First-principles data

At the PBEsol+D3 level, InSe (Pnnm, no. 58) shows a calculated energy gap of 0.26 eV. Experimentally, InSe (phase not stated) has a band gap of 1.32 eV (0 K).
According to HSE06@PBE, Cs₂PbF₆ (Fm3̄m, no. 225) (under an applied pressure of 2 GPa) has a calculated energy gap of 5.75 eV.
According to HSE06, zinc-blende GaN (F-43m) has a calculated energy gap of 2.76 eV. In the lab, it shows a band gap of 3.27 eV (zinc-blende, approximate value).
At the HSE06@PBE level, SnGe₃Br₈ (P6̄m2, no. 187) (-4.5% biaxial strain in (0001), no Poisson relaxation) shows a calculated energy gap of 1.61 eV.